Simulation summary

Calculations on N3≡Ga• + SH near the polar-face SiO₂/GaN interface (0.6 Å into the GaN from interface 1, the Ga face, (0001), of GaN against SiO2) with HSE (remark: one site in one model; the passivant also bonds to other atoms; its depth differs with its charge; this method missed its lab check) yield an isotropic S-33 hyperfine coupling of the atom with the most spin (charge state +1) of 15.4 MHz.